Calculated properties

* wurtzite Al0.83Sc0.17N with O on 12.5% of the anion sites and compensating vacancies on 4.17% of the cation sites, stress-free, one quasi-random Al38Sc8N42O6 cell: DFT-r2SCAN ε<sub>11</sub>^S (static, ⊥ c) 8.25, ε<sub>zz</sub> (static, z ∥ c) at constant strain 12.72
* amorphous Ga2O3, Ga atom (bonded to 5 O; 2.51 Å from the defect) at interstitial H (charge -1; as a hydroxyl; nearest metals Ga at 2.4 Å, Ga at 2.5 Å, Ga at 2.5 Å, Ga at 2.6 Å and Ga at 2.9 Å): DFT-r2SCAN (remark: such values missed their lab check; a learned potential made the glass; metals trap two of the electrons, and in HSE06 such forms are almost never as stable as charge +1) C_Q(⁷¹Ga) 6.9 MHz, η (EFG) 0.56
* SiH<sub>3</sub>OH adsorbed on the Mo(110) surface: detailed balance with unit sticking on RPBE//rev-vdW-DF2 (remark: the same calculation in rev-vdW-DF2 missed its lab check on binding energies; some starts fell apart, so it may be short-lived) desorption rate constant at 200 °C, log10(k/s⁻¹) -3.3, desorption rate constant at 300 °C, log10(k/s⁻¹) 0.3, desorption rate constant at 400 °C, log10(k/s⁻¹) 2.7
* amorphous SiO2 with 4.1 OH per nm², MoCl5 adsorbed on a full inhibitor layer of (dimethylamino)trimethylsilane (bound by SiMe3(NMe2) + H* → SiC3H9* + C2H7N; 2.8 per nm²), 1.45 nm² cell: rev-vdW-DF2//r²SCAN+rVV10 (remark: not checked against measurements; one patch of a glass that a learned potential made; the slab has a lower form) molecular adsorption energy (negative if bound) -0.51 eV
* silicon vacancy on the (001)-oriented surface of C49-structured TiSi<sub>2</sub> with both Si and Ti in the terminating layer, ideal bulk-truncated surface: DFT-r2SCAN (remark: this method missed its lab check on pure metals' adatoms; this ideal face wouldn't be stable in equilibrium) activation energy for migration along [100] 0.91 eV, total activation energy of diffusion (E<sub>form</sub> + E<sub>mig</sub>) in the [100] direction, stoichiometric crystal at 300 °C 1.82 eV, migration barrier along [100] relative to the lowest metastable state on the path 0.61 eV, migration barrier across [100] 2.17 eV, sum of formation and migration energies for diffusion across [100], stoichiometric composition at 300 °C 3.08 eV
* gas-phase reaction Al(N(CH3)2)2Cp → AlH(N(CH3)2)Cp + CH3NCH2: r²SCAN+rVV10//PBE0-D3(BJ) (remark: not checked against measurements) Δ<sub>r</sub>H(298 K) 152.4 kJ mol⁻¹
* a-In-Ga-O (cation ratio In:Ga = 2:1), In atom (bonded to 6 O at 2.14 to 2.55 Å), non-defective cell, melt-quench realization 1: HSE06 on r²SCAN geometries (remark: such values missed their lab check, which had only other elements; a learned potential made the glass) C_Q(¹¹⁵In) -163 MHz
* wet-etch step in which H<sub>2</sub>SO<sub>4</sub> in water breaks the Si-O bond of the SiO<sub>2</sub> cluster model SiF<sub>3</sub>-OSi(OH)<sub>3</sub>, 3 additional explicit water molecules, 1 M preassociated etchant, associative pathway: LC-ωPBE-D3(BJ)/SMD//B3LYP-D4 (remark: this method missed its lab check; the change with temperature is unreliable) log10 of the Eyring rate constant per bond (s⁻¹) at 80 °C and 1 M preassociated etchant 2.1, log10 of the Eyring rate constant per bond (s⁻¹) at 160 °C and 1 M preassociated etchant 2.0
* Si2N2O (Cmc21), interstitial H, in its lowest form at each charge: DFT-HSE06 (remark: not checked against measurements) defect level E(+1/-1) − E<sub>v</sub>, hydrostatic strain with ΔV/V₀ = -1.5% 3.859 eV, defect level E(+1/-1) − E<sub>v</sub>, hydrostatic strain with ΔV/V₀ = +1.5% 3.750 eV, ε(+1/-1) − E<sub>VBM</sub> at -2% biaxial (001) strain 4.004 eV, ε(+1/-1) − E<sub>VBM</sub> at +2% biaxial (001) strain 3.683 eV, thermodynamic transition level ε(+1/-1) relative to the valence band maximum, uniaxial stress along [100] giving -1% strain 3.853 eV, thermodynamic transition level ε(+1/-1) relative to the valence band maximum, uniaxial stress along [100] giving +1% strain 3.743 eV
* electron-impact ion-pair formation from gas-phase GeBrI<sub>2</sub> giving GeI<sub>2</sub>⁺ and Br⁻: CCSD(T)//ωB97X-D3(BJ) (remark: not checked against measurements) reaction threshold energy from thermochemistry at 0 K 7.27 eV
* hydroxylated (-111) surface of monoclinic ZrO<sub>2</sub>, bearing 4.5 bridging OH groups per square nanometre, reaction O-Zr(NMe2)3* + O3 → O-Zr(NMe2)2(NMeCH2-OOOH)* (oxidant's insertion; following O-H* + Zr(NMe2)4 → O-Zr(NMe2)3* + HNMe2; the grafted Zr is bonded to two O of the surface), 1.33 nm² supercell: transition-state theory on r²SCAN+rVV10 (remark: not checked against measurements; a higher saddle may lie on the way; a lower path may exist; an electron probably moves on adsorption; one determinant describes ozone poorly; the surface has already gained unpaired spins) log10 k<sub>ads</sub>→TS (k in s⁻¹) at 100 °C -3.0, log10 k<sub>ads</sub>→TS (k in s⁻¹) at 200 °C 0.6, log10 k<sub>ads</sub>→TS (k in s⁻¹) at 300 °C 2.9, log10 k<sub>ads</sub>→TS (k in s⁻¹) at 400 °C 4.6
* an isolated pair of neutral Ga and Sb atoms, lowest electronic state found, spin-unrestricted: scalar-relativistic r²SCAN N<sub>α</sub> − N<sub>β</sub> at R = 0.8 Å 0.00, N<sub>α</sub> − N<sub>β</sub> at R = 0.9 Å 0.00, N<sub>α</sub> − N<sub>β</sub> at R = 1 Å 0.00, N<sub>α</sub> − N<sub>β</sub> at R = 1.1 Å 0.00, N<sub>α</sub> − N<sub>β</sub> at R = 1.2 Å 0.00, N<sub>α</sub> − N<sub>β</sub> at R = 1.3 Å 0.00
* aqueous conversion of [Mn(C2H3O2)(H2O)4]⁺ (octahedral, sextet, ligand bound by 2 carboxyl O) to [Mn(C2H3O2)(H2O)5]⁺ (octahedral, sextet, ligand bound by 1 carboxyl O), balanced by liquid water; ligand, in any protonation state: acetate: ωB97M-V/SMD//B3LYP-D4 with 12 explicit outer waters and a learned potential's vibrations (remark: not checked against measurements; unsure by about 10 kJ/mol; a structure keeps a stray imaginary mode) standard-state Gibbs free energy change (25 °C) 6.0 kJ mol⁻¹
* surface-hydroxylated bixbyite-structured In<sub>2</sub>O<sub>3</sub>(111) bearing 3.4 bridge-bonded OH per nm², C atom (in C2H5S; bonded to 3 H and C) of the adsorbed product of the step OH* + EtSH → SEt* + H2O, surface coverage 0.56 nm⁻²: r²SCAN ΔSCF on r²SCAN+rVV10 geometries (remark: its lab check passed, but had no case like this; the product may have lower forms) binding energy E<sub>b</sub> of the carbon 1s level with respect to the vacuum level of the surface without adsorbates (calibrated to one measured line) 289.18 eV
* clean Cu(111) surface, reaction [C2H5O]* + Hf(NEtMe)4 → NEtMe* + [C2H5O]Hf(NEtMe)3 (Hf(NEtMe)4 = tetrakis(ethylmethylamido)hafnium) at a full inhibitor layer of ethanol (bound by EtOH → C2H5O* + ½ H2; 4.7 per nm²), surface cell area 1.48 nm²: rev-vdW-DF2//r²SCAN+rVV10 (remark: not checked against measurements; from a constrained structure, not a true saddle) apparent activation energy relative to the separated reactants 0.47 eV, reaction barrier from the adsorbed state 1.11 eV
* bare Ru(0001), reaction [C2H3O2]* + RuCpEt(CO)2 → [C2H3O2]Ru(C5H5)Et(CO)* + CO (RuCpEt(CO)2 = dicarbonyl(cyclopentadienyl)(ethyl)ruthenium) at a full inhibitor layer of acetic acid (bound by AcOH → C2H3O2* + ½ H2; 7.6 per nm²), less one molecule per cell,, 1.57 nm² cell: optB88-vdW//r²SCAN+rVV10 (remark: not checked against measurements; from a constrained structure, not a true saddle) apparent activation energy relative to the separated reactants 2.21 eV, reaction barrier from the adsorbed state 2.85 eV
* β-Si3N4(0001) with 6.0 NH2 and 6.0 NH per nm², band of the C-O stretch of CO bonded to Mo (the higher in wavenumber of 2 such; one mode per cell) at the reacting site after the step Mo(CO)6 → Mo(CO)5* + CO, 1.5 nm² cell: DFT-PBEsol (remark: such values missed their lab check in r2SCAN+rVV10; the product may have lower forms) ν̃_harm 2083 cm^-1
* a-SiOCN (11 at.% H, Si<sub>40</sub>O<sub>40</sub>N<sub>18</sub>C<sub>10</sub>H<sub>14</sub> supercell), one HCl molecule, site of lowest insertion energy in one supercell, nearest atom of the unperturbed glass 2.77 Å from its center, tightest contact H–O 1.99 Å: rev-vdW-DF2 on r²SCAN+rVV10 geometries (remark: not checked against measurements; the glass is a bond-switching model; for the intact gas, which may also react with the glass) insertion energy (from the gas phase, negative when bound) -0.56 eV
* WN (Pm-3m), Au on W's site, rich limits set by the pure elements or spontaneous vacancies, ignoring other compounds: RPBE on r²SCAN geometries (remark: not checked against measurements) E<sub>sol</sub>(Au), W-rich, μ_Au = E<sub>bulk</sub>(Au) 4.96 eV, E<sub>sol</sub>(Au), N-rich, μ_Au = E<sub>bulk</sub>(Au) 4.49 eV
* In-Ga-Zn oxide (amorphous, 4:2:3 metal atomic ratio), O atom (neighbours Ga at 1.84 Å (which has 4 O), Ga at 1.84 Å (4 O), In at 2.20 Å (6 O)), sample 3, generated by quenching, no defect introduced, smeared by 1 eV, energy axis anchored to the peak position measured for ZnO: r²SCAN with a full core hole (remark: not checked against measurements; a learned potential made the glass) σ<sub>peak</sub> (O K-edge absorption, 1st of 3 peaks) 1.26 Mb, peak absorption cross section at the oxygen K edge (2nd peak out of 3) 0.95 Mb, peak absorption cross section σ<sub>peak</sub> at the oxygen K edge (3rd peak out of 3) 0.35 Mb
* gaseous RhMeCl⁻, triplet, anion of: chloro(methyl)rhodium: ωB97X-D3(BJ) net Hirshfeld charge on the Rh atom -0.02 e, Hirshfeld (stockholder) charge of the coordinated methyl group -0.44 e, net Hirshfeld charge on the Cl atom -0.55 e, integrated spin density on the Rh atom (Hirshfeld partitioning) 1.87, Hirshfeld-partitioned spin population of the methyl fragment 0.06, integrated spin density on the Cl atom (Hirshfeld partitioning) 0.07
* tetragonal polymorph of HfO<sub>2</sub> (P42/nmc) with titanium replacing 6.25% of the host cations, on a (111) polar-phase template at -3% epitaxial strain, in its own energetically favored orientation, one Hf<sub>30</sub>Ti<sub>2</sub>O<sub>64</sub> quasirandom configuration: DFT (LDA) (remark: not checked against measurements; the tetragonal cell is distorted, and is tetragonal only on average) mean electronic dielectric constant 5.13
* near-interface Si dangling bond with three Si back-bonds at HfO<sub>2</sub>/Si(001), 0.6 Å into the Si from interface 1, the upper (001) face of Si against HfO2, total charge 0, reaction: Si• + H2O → Si-OH + H: r²SCAN+rVV10 + transition-state theory with a kT/h prefactor (remark: one path at one site in one model; the released atom ends up bonded, not free; an end point may not be fully relaxed; more than one step, with one saddle converged; not checked against measurements) base-10 logarithm of the zero-point-corrected forward rate in s⁻¹ at 125 °C -2.9, base-10 logarithm of the zero-point-corrected forward rate in s⁻¹ at 400 °C 3.8, base-10 logarithm of the reverse rate constant (s⁻¹) including zero-point energy at 125 °C -1.1, base-10 logarithm of the reverse rate constant (s⁻¹) including zero-point energy at 400 °C 4.9
* the gas-phase dissociative ionization e⁻ + SnCl(NH2)3 → SnCl(NH2)2 + NH2⁺ + 2 e⁻: PBE0-D3(BJ)//ωB97X-D3(BJ) (remark: not checked against measurements) reaction threshold energy from thermochemistry at 0 K 14.03 eV